At the HSE06+rVV10 on r²SCAN+rVV10 geometries level, single Pd atom on freestanding pristine monolayer 1H-MoTe2 (as-landed position, N_sheet = 63 with PBC) shows a HOMO energy relative to the vacuum level on the atom's side of -5.25 eV and a LUMO energy relative to the vacuum level on the atom's side of -3.72 eV.
According to r²SCAN+rVV10, single Pt atom on freestanding monolayer h-BN with a divacancy (as-landed position, N_sheet = 70 with PBC) has a HOMO energy relative to the vacuum level on the atom's side of -5.55 eV and a LUMO energy relative to the vacuum level on the atom's side of -4.36 eV.
At the r²SCAN+rVV10 level, free-standing monolayer 1H-MoS2 with a 21.8° tilt boundary of pentagons and heptagons, with Mo-Mo bonds (periodic sheet model, 120 atoms per supercell) (remark: the cell has a second, opposite boundary) shows an absolute HOMO level on the vacuum scale of -5.43 eV and an energy of the lowest unoccupied state referenced to the vacuum level of -5.31 eV.
According to HSE06+rVV10 on r²SCAN+rVV10 geometries, Na single atom on suspended monolayer h-BN with a single V_N defect (at its adsorption site for approach from above, sheet supercell of 71 atoms) has a HOMO energy relative to the vacuum level on the atom's side of -3.56 eV and a LUMO energy relative to the vacuum level on the atom's side of -1.64 eV.
According to r²SCAN+rVV10, one Pt atom on free-standing monolayer 1H-MoS2 with O in place of both S atoms of one column (where it lands, in a periodic sheet of 81 atoms) has a HOMO energy relative to the vacuum level on the atom's side of -5.74 eV and a LUMO energy relative to the vacuum level on the atom's side of -4.31 eV.
According to r²SCAN+rVV10, one silver atom on an unsupported, defect-free monolayer of 1T-PtS2 (as-landed position, N_sheet = 48 with PBC) (remark: the spin state depends on the k-mesh) has a HOMO energy relative to the vacuum level on the atom's side of -4.87 eV and a LUMO energy relative to the vacuum level on the atom's side of -4.56 eV.
At the r²SCAN+rVV10 level, one Li atom on free-standing monolayer 1H-MoS2 with Nb in place of one Mo (where it lands, in a periodic sheet of 81 atoms) shows a HOMO energy relative to the vacuum level on the atom's side of -5.68 eV and a LUMO energy relative to the vacuum level on the atom's side of -3.91 eV.
According to HSE06+rVV10 on r²SCAN+rVV10 geometries, Sn adatom on freestanding h-BN monolayer with one missing hexagonal ring (six atoms) (as-landed position, N_sheet = 66 with PBC) has a HOMO energy relative to the vacuum level on the atom's side of -5.72 eV and a LUMO energy relative to the vacuum level on the atom's side of -3.41 eV.
According to r²SCAN+rVV10, an Ni adatom on monolayer 1H-MoS2 (free-standing, one S vacancy in the upper face) under 6% biaxial tension (at its adsorption site for approach from above, sheet supercell of 80 atoms) has a HOMO energy relative to the vacuum level on the atom's side of -5.67 eV and a LUMO energy relative to the vacuum level on the atom's side of -5.22 eV.
According to r²SCAN+rVV10, single Al atom on free-standing ML 1H-MoTe2 with one empty Te column (as-landed position, N_sheet = 61 with PBC) has a HOMO energy relative to the vacuum level on the atom's side of -4.89 eV and a LUMO energy relative to the vacuum level on the atom's side of -4.31 eV.
At the HSE06+rVV10 on r²SCAN+rVV10 geometries level, an Mo adatom on monolayer 1H-MoS2 (free-standing, one S vacancy in the upper face) under 2% biaxial tension (at its adsorption site for approach from above, sheet supercell of 80 atoms) shows a HOMO energy relative to the vacuum level on the atom's side of -6.07 eV and a LUMO energy relative to the vacuum level on the atom's side of -4.61 eV.
According to HSE06+rVV10 on r²SCAN+rVV10 geometries, single Li atom on freestanding 1H-WSe2 monolayer with two adjacent Se vacancies in the top Se layer (at its adsorption site for approach from above, sheet supercell of 79 atoms) has a HOMO energy relative to the vacuum level on the atom's side of -4.79 eV and a LUMO energy relative to the vacuum level on the atom's side of -3.85 eV.
According to r²SCAN+rVV10, single Re atom on freestanding monolayer 1H-MoS2 with a V_Mo defect (as-landed position, N_sheet = 80 with PBC) (remark: the spin state depends on the k-mesh) has a HOMO energy relative to the vacuum level on the atom's side of -4.59 eV and a LUMO energy relative to the vacuum level on the atom's side of -4.41 eV.
According to HSE06+rVV10 on r²SCAN+rVV10 geometries, lone iridium adatom on suspended monolayer 1H-MoSe2 with one Mo and three of its coordinating Se atoms missing, cut from the upper surface (at its adsorption site for approach from above, sheet supercell of 77 atoms) has a HOMO energy relative to the vacuum level on the atom's side of -5.60 eV and a LUMO energy relative to the vacuum level on the atom's side of -4.62 eV.
According to r²SCAN+rVV10, one K atom on free-standing monolayer 1T-HfSe2 with one Se vacancy in the upper face (where it lands from above, in a periodic sheet of 47 atoms) has a HOMO energy relative to the vacuum level on the atom's side of -4.21 eV and a LUMO energy relative to the vacuum level on the atom's side of -4.13 eV.
According to HSE06+rVV10 on r²SCAN+rVV10 geometries, one Ag atom adsorbed on 4% biaxially tensile-strained free-standing pristine monolayer 1H-MoS2 (as-landed position, N_sheet = 81 with PBC) (remark: the spin state depends on the k-mesh) has a HOMO energy relative to the vacuum level on the atom's side of -4.89 eV and a LUMO energy relative to the vacuum level on the atom's side of -4.55 eV.